Relaxed structures from a DFT study of the reaction RuCl2(CO)3* → RuCl(CO)3* + Cl* on Al-terminated RuAl(100) precovered with 5.6 CH3 per nm²

They can include metastable forms and reference structures, such as a clean host or a free molecule. Learned potentials proposed many of the starting structures, and made any amorphous part.

A slab (Al48C6H18Ru36), relaxed in rev-vdW-DF2 with the first 48 atoms held:
108
Lattice="10.7907 0 0 -4.1503 9.9606 0 0 0 27.5" pbc="T T F"
Al 0 0 6
Al 4.15 0.83 6
Al 8.3 1.66 6
Al 1.66 2.49 6
Al 5.81 3.32 6
Al -0.83 4.15 6
Al 3.32 4.98 6
Al 7.471 5.81 6
Al 0.83 6.64 6
Al 4.98 7.471 6
Al -1.66 8.3 6
Al 2.49 9.131 6
Ru 2.075 0.415 7.496
Ru 6.225 1.245 7.496
Ru -0.415 2.075 7.496
Ru 3.735 2.905 7.496
Ru 7.886 3.735 7.496
Ru 1.245 4.565 7.496
Ru 5.395 5.395 7.496
Ru -1.245 6.225 7.496
Ru 2.905 7.056 7.496
Ru 7.055 7.886 7.496
Ru 0.415 8.716 7.496
Ru 4.565 9.546 7.496
Al 0 0 8.993
Al 4.15 0.83 8.993
Al 8.3 1.66 8.993
Al 1.66 2.49 8.993
Al 5.81 3.32 8.993
Al -0.83 4.15 8.993
Al 3.32 4.98 8.993
Al 7.471 5.81 8.993
Al 0.83 6.64 8.993
Al 4.98 7.471 8.993
Al -1.66 8.3 8.993
Al 2.49 9.131 8.993
Ru 2.075 0.415 10.489
Ru 6.225 1.245 10.489
Ru -0.415 2.075 10.489
Ru 3.735 2.905 10.489
Ru 7.886 3.735 10.489
Ru 1.245 4.565 10.489
Ru 5.395 5.395 10.489
Ru -1.245 6.225 10.489
Ru 2.905 7.056 10.489
Ru 7.055 7.886 10.489
Ru 0.415 8.716 10.489
Ru 4.565 9.546 10.489
Al 10.782 0.005 11.965
Al 4.151 0.809 12.005
Al 8.283 1.632 11.975
Al 1.672 2.49 11.97
Al 5.812 3.309 11.985
Al -0.834 4.16 11.96
Al 3.317 4.993 11.977
Al 7.485 5.811 11.96
Al 0.851 6.671 12.009
Al 4.97 7.457 11.989
Al -1.639 8.305 11.999
Al 2.465 9.141 12.016
Ru 2.091 0.389 13.51
Ru -0.419 2.083 13.5
Ru 3.779 2.889 13.523
Ru 7.869 3.717 13.484
Ru 1.234 4.588 13.498
Ru 5.405 5.388 13.493
Ru -1.202 6.268 13.516
Ru 7.051 7.886 13.48
Ru 4.542 9.483 13.531
Ru 6.168 1.245 13.56
Ru 2.911 7.111 13.567
Ru 0.412 8.716 13.62
Al 8.277 1.627 14.743
Al 1.681 2.497 14.74
Al 3.325 4.989 14.739
Al 7.497 5.815 14.721
Al 6.635 9.951 14.746
Al -0.857 4.174 14.754
Al 4.096 0.829 15.115
Al 5.839 3.345 15.082
Al 0.866 6.642 15.107
Al 5.016 7.416 15.091
Al -1.691 8.281 15.088
Al 2.481 9.179 15.13
C 3.648 1.103 17.056
C 6.078 3.54 17.063
C 0.914 6.314 17.084
C 5.189 7.246 17.075
C -1.986 8.111 17.062
C 2.718 9.446 17.099
H 2.552 1.032 17.18
H 6.933 4.205 17.279
H 6.031 6.59 17.349
H -2.283 7.08 17.326
H 3.703 9.906 17.295
H 3.954 2.103 17.397
H 0.077 5.666 17.399
H 1.846 5.797 17.377
H -2.797 8.771 17.416
H 6.107 0.165 17.509
H 4.283 6.805 17.525
H 6.293 2.576 17.553
H 5.203 3.978 17.572
H 5.356 8.212 17.578
H 0.853 7.232 17.688
H -1.092 8.346 17.656
H 2.686 8.517 17.687
H 4.08 0.371 17.754
